Calculated properties

| compound | space group | case | theory | remark | result | experimental value |
|---|---|---|---|---|---|---|
| In2AlAs2Sb | P3m1 | - | r2SCAN+SOC | - | cell volume per atom 29 Å3/atom | - |
| lithium lanthanum aluminum oxide Li<sub>2</sub>LaAlO<sub>4</sub> | I-42m | - | HSE | - | enthalpy of formation -2.9 eV per atom | - |
| GaAl2P3 | C2221 | - | GGA-PBEsol | without LO-TO splitting | highest Γ-point phonon frequency 445 cm^-1 | - |
| TaNb2Au6In3 | Cmmm | - | PET-OMAD-S (machine-learned potential) | - | cell volume per atom 18 Å3/atom | - |
| cesium potassium beryllium antimonide Cs<sub>2</sub>K<sub>2</sub>BeSb<sub>2</sub> | R-3m | cell parameters taken from Cs<sub>2</sub>K<sub>2</sub>BeAs<sub>2</sub> | RS-DDH | - | calculated band-gap energy 2.2 eV | - |
| Ba-Pt-Cu compound BaPt<sub>2</sub>Cu<sub>2</sub> | I4/mmm | - | GGA-PBEsol | - | frequency of the lowest Γ-point optical mode (negative values denote imaginary frequencies) 46.58 cm^-1 | - |
| Ir-Rh compound IrRh<sub>7</sub> | Fm-3m | - | r²SCAN | - | resistivity ρ at 300 K 6 uOhm cm | - |
| silver aluminum silicide AgAl<sub>4</sub>Si | I4<sub>1</sub>/amd | - | r²SCAN | - | calculated band-gap energy 0.0 eV | - |
| yttrium gallium oxide YGaO<sub>3</sub> | R32 | - | GGA-PBEsol | - | arithmetic mean of the Voigt and Reuss shear moduli 64.28 GPa; E<sub>Hill</sub> 171.6 GPa; second-order elastic constant C<sub>11</sub> 290.5 GPa; second-order elastic constant C<sub>12</sub> 149.0 GPa; second-order elastic constant C<sub>13</sub> 122.6 GPa | - |
| strontium cadmium oxide Sr<sub>4</sub>CdO<sub>5</sub> | I4/mmm | - | MACE-MPA-0 (machine-learned potential) | - | cell volume per atom 17 Å3/atom | - |
| BiInO3 | Pna21 | +1.2% biaxial strain in the (001) plane | DFT-LDA | - | calculated band-gap energy 2.7 eV | - |
| Rh2CuAl | Fm-3m | - | HSE | - | cell volume per atom 13 Å3/atom | - |
| GeSi7 | Cm | -2.4% biaxial strain in the (001) plane, other dimensions held | HLE17 | - | calculated band-gap energy 1.3 eV | - |
| hafnium vanadium oxide HfV<sub>2</sub>O<sub>4</sub> | I4<sub>1</sub>/amd | - | r²SCAN | without LO-TO splitting | highest Γ-point phonon frequency 691 cm^-1 | - |
| MgCN<sub>2</sub> | R-3m | ε<sub>biax</sub> = +1.5% in the (0001) plane | DFT-LDA | - | cell volume per atom 11 Å3/atom | - |
| TiO2 | Pnma | - | HSE | doubtful: it includes the strain energy of another functional's geometry | enthalpy of formation -3.2 eV per atom | TiO2 (rutile, P42/mnm): formation enthalpy = -218 kcal/mol (298 K) |
| Mg4Hg2Te3S3 | P1 | - | LAK | doubtful: it includes the strain energy of another functional's geometry | enthalpy of formation -0.8 eV per atom | - |
| indium selenide InSe | C2/m | ε<sub>biax</sub> = -1.5% in the (100) plane | HSE06+D3 | - | d<sub>max</sub> from In to its first coordination shell 2.785 angstrom | - |
| NaZnP | P-6m2 | - | r²SCAN | - | cell volume per atom 20 Å3/atom | - |
| Li5AgCu4 | Cmmm | - | HSE | - | enthalpy of formation 0.0 eV per atom | - |
| ScMnNi4 | F-43m | - | WC | - | density of states within about 0.2 eV of the Fermi energy 0.848 states/eV per atom; near-E<sub>F</sub> spin polarization -50.24 %; maximum site-projected spin moment 3.741 Bohr magnetons | - |
| Lu<sub>3</sub>As<sub>2</sub>S | P-3m1 | - | GGA-PBEsol | - | density of states within about 0.2 eV of the Fermi energy 0.233 states/eV per atom; arithmetic mean of the Voigt and Reuss shear moduli 63.35 GPa; E<sub>Hill</sub> 154.6 GPa; second-order elastic constant C<sub>11</sub> 171.3 GPa; second-order elastic constant C<sub>12</sub> 42.85 GPa; second-order elastic constant C<sub>13</sub> 62.06 GPa | - |
| CdZn<sub>4</sub>S<sub>2</sub>Te<sub>3</sub> | R3m | - | MACE-MPA-0+D3(BJ) (machine-learned potential) | - | enthalpy of formation -0.5 eV per atom | - |
| Ti-Hf-Au compound TiHfAu | P-3m1 | - | HSE | - | density of states within about 0.2 eV of the Fermi energy 0.667 states/eV per atom | - |